compound	case	theory	remark	result
gaseous BF3(NH3)	name: amminetrifluoroboron	binary-encounter-Bethe (BEB) theory on G0W0 levels//ωB97X-D3(BJ)	not checked against measurements	electron-impact TICS at 15 eV 0.108 Å²; electron-impact TICS at 20 eV 1.17 Å²; electron-impact TICS at 30 eV 3.69 Å²; electron-impact TICS at 50 eV 6.44 Å²; electron-impact TICS at 70 eV 7.56 Å²; electron-impact TICS at 100 eV 8.02 Å²
gaseous BrF4	name: bromine tetrafluoride	binary-encounter-Bethe (BEB) theory on G0W0 levels//ωB97X-D3(BJ)	not checked against measurements	electron-impact TICS at 15 eV 0.0973 Å²; electron-impact TICS at 20 eV 1.21 Å²; electron-impact TICS at 30 eV 3.76 Å²; electron-impact TICS at 50 eV 6.57 Å²; electron-impact TICS at 70 eV 7.77 Å²; electron-impact TICS at 100 eV 8.30 Å²
gaseous ZnF2	name: zinc difluoride	binary-encounter-Bethe (BEB) theory on G0W0 levels//ωB97X-D3(BJ)	not checked against measurements	electron-impact TICS at 15 eV 0.0759 Å²; electron-impact TICS at 20 eV 0.899 Å²; electron-impact TICS at 30 eV 2.44 Å²; electron-impact TICS at 50 eV 4.13 Å²; electron-impact TICS at 70 eV 4.89 Å²; electron-impact TICS at 100 eV 5.32 Å²
gaseous ReO3Cl	name: chlorotrioxorhenium	binary-encounter-Bethe (BEB) theory on Hartree-Fock orbitals with an ωB97M-V threshold	not checked against measurements	electron-impact TICS at 15 eV 0.277 Å²
gaseous SiF3(OH)	name: trifluoro(hydroxy)silane	binary-encounter-Bethe (BEB) theory on G0W0 levels//ωB97X-D3(BJ)	not checked against measurements	electron-impact TICS at 15 eV 0.0420 Å²; electron-impact TICS at 20 eV 0.873 Å²; electron-impact TICS at 30 eV 3.17 Å²; electron-impact TICS at 50 eV 5.72 Å²; electron-impact TICS at 70 eV 6.81 Å²; electron-impact TICS at 100 eV 7.30 Å²
gaseous NiFCl	name: chlorofluoronickel	binary-encounter-Bethe (BEB) theory on G0W0 levels//ωB97X-D3(BJ)	not checked against measurements	electron-impact TICS at 15 eV 0.543 Å²; electron-impact TICS at 20 eV 1.96 Å²; electron-impact TICS at 30 eV 4.09 Å²; electron-impact TICS at 50 eV 6.21 Å²; electron-impact TICS at 70 eV 6.98 Å²; electron-impact TICS at 100 eV 7.26 Å²
gaseous XeF3	name: xenon trifluoride	binary-encounter-Bethe (BEB) theory on G0W0 levels//ωB97X-D3(BJ)	not checked against measurements	electron-impact TICS at 15 eV 0.228 Å²; electron-impact TICS at 20 eV 1.63 Å²; electron-impact TICS at 30 eV 4.16 Å²; electron-impact TICS at 50 eV 6.77 Å²; electron-impact TICS at 70 eV 7.77 Å²; electron-impact TICS at 100 eV 8.11 Å²